Simulation summary

PBEsol run on orthorhombic InO4P (#20) finished: E_f = -2.0 eV/atom
HSE06 run on RaCd2As2 (P-3m1) finished: E_f = -0.7 eV/atom
PBEsol run on hexagonal ordered Hf0.75Zr0.25 (#187) finished: E_f = 0.0 eV/atom
r2SCAN run on tetragonal Rh2RuZn (#119) finished: E_f = -0.1 eV/atom
r2SCAN run on CdAlGaSe2Te2 (C2) finished: E_f = -0.7 eV/atom
r2SCAN run on hexagonal BiLiSr (#187) finished: E_f = -0.9 eV/atom
RPA@r²SCAN run on cubic VW (#221) finished: E_f = 0.0 eV/atom
PBEsol run on Nb4AsP3 (C2) finished: E_f = -1.0 eV/atom
OFR2 run on orthorhombic Au6CaLi2Mg3 (#65) finished: E_f = -0.5 eV/atom
BLYP run on cubic Ag3CrTe4 (#215) (remark: doubtful: it includes the strain energy of another functional's geometry) finished: E_f = -0.1 eV/atom
r²SCAN+rVV10 run on tetragonal Rh4Ta3Ti (#139) (remark: doubtful: it includes the strain energy of another functional's geometry) finished: E_f = -0.5 eV/atom
LDA run on Sn2P2TeSe (Imm2) (remark: doubtful: it includes the strain energy of another functional's geometry) finished: E_f = 0.1 eV/atom
PET-OMAD-S (machine-learned potential) run on monoclinic Cd2Mg2S3Se (#8) finished: E_f = -1.0 eV/atom
SCAN run on hexagonal Mo4Ni3 (#191) (remark: doubtful: it includes the strain energy of another functional's geometry) finished: E_f = 0.1 eV/atom
HSE06 run on rhombohedral AsGa5N2P2 (#160) finished: E_f = -0.2 eV/atom
PBEsol run on trigonal Al3InNP3 (#156) finished: E_f = -0.4 eV/atom